Calculated properties

Calculations on TaAlLi4O6 in Amm2, No. 38 ((100)-plane biaxial strain: +3%) with GGA-PBEsol yield a conduction-band effective mass of 1.50 mₑ. Calculations on ordered Na0.8Li0.2H in I4/mmm, No. 139 with GGA-PBE yield a conduction-band effective mass of 0.57 mₑ. Calculations on Ti2ScNaO6 in P4/mmm, No. 123 with GGA-PBE (remark: doubtful) yield a conduction-band effective mass of 0.58 mₑ. With vdW-DF-cx, we obtain for Sc2YLaO6 in Cm, No. 8 ((001)-plane biaxial strain: +1%) a conduction-band effective mass of 1.40 mₑ. With r²SCAN, we obtain for Pb5SnS4Se2 in C2/m (remark: doubtful) a conduction-band effective mass of 0.16 mₑ. Calculations on PbMgSeTe in P3m1 with r2SCAN+rVV10 yield a conduction-band effective mass of 0.38 mₑ. With optB88-vdW, we obtain for ZrSiC2 in R3m (on the lattice of TiSiC2) a conduction-band effective mass of 0.44 mₑ. With GGA-PBE, we obtain for ordered In0.5Ga0.5N in Cm, No. 8 (under uniaxial strain of -1.6% in the [100] direction) a conduction-band effective mass of 0.05 mₑ. Calculations on LiO3Cl in Pnma with GGA-PBEsol yield a conduction-band effective mass of 2.30 mₑ. With rev-vdW-DF2, we obtain for MoWSe2Te2 in P-6m2, No. 187 (remark: doubtful) a conduction-band effective mass of 0.48 mₑ. Calculations on PbCu2GeS4 in I-4, No. 82 (under biaxial strain of +2.4% in the (001) plane, other dimensions fixed) with WC (remark: doubtful) yield a conduction-band effective mass of 0.47 mₑ. With GGA-PBE, we obtain for Sn2CaBaO6 in P4/mmm, No. 123 a conduction-band effective mass of 0.13 mₑ. Calculations on ordered AlSb0.75P0.25 in P-43m, No. 215 (under uniaxial strain of +3% in the [111] direction, other dimensions fixed) with PBE+D3 yield a conduction-band effective mass of 0.20 mₑ. Calculations on K2CdZnSb2 in P-6m2 with r²SCAN (remark: doubtful: the gap is so narrow that the bands may be inverted) yield a conduction-band effective mass of 0.05 mₑ. With vdW-DF-cx, we obtain for ordered W0.5Mo0.5O3 in P4/n, No. 85 (under uniaxial strain of -1.5% in the [100] direction) (remark: doubtful: the result may have an error that comes from the set-up or the analysis) a conduction-band effective mass of 0.25 mₑ. Calculations on NaSb in P2_1/c, No. 14 ((100)-plane biaxial strain: -2.4%) with r2SCAN+rVV10 yield a conduction-band effective mass of 0.28 mₑ. With GGA-PBE, we obtain for ordered Ge0.3125Si0.6875 in Pm, No. 6 (under biaxial strain of +1% in the (001) plane, other dimensions fixed) a conduction-band effective mass of 0.28 mₑ. Calculations on Ti2BiKO6 in Pmm2, No. 25 (fixed KBiHf2O6 cell) with r²SCAN yield a conduction-band effective mass of 2.03 mₑ. With BLYP, we obtain for SnSiGe2O8 in P-1 (+1% biaxial strain in the (001) plane) a conduction-band effective mass of 0.21 mₑ. With r²SCAN, we obtain for CeSrO3 in P3m1, No. 156 (under biaxial strain of -3% in the (0001) plane, other dimensions fixed) (remark: doubtful) a conduction-band effective mass of 8.73 mₑ. With GGA-PBEsol, we obtain for ScIn5N6 in P31m, No. 157 (fixed In5AlN6 cell) a conduction-band effective mass of 0.14 mₑ. With GGA-PBEsol, we obtain for ZrHfSi2S8 in I-4m2, No. 119 a conduction-band effective mass of 0.35 mₑ. With GGA-PBEsol, we obtain for AlIn2Y2N5 in R-3m, No. 166 ((0001)-plane biaxial strain: +1%) a conduction-band effective mass of 0.18 mₑ. With GGA-PBE, we obtain for CsBi in P21/c (+2.25% shear strain between [001] and [010]) a conduction-band effective mass of 0.53 mₑ.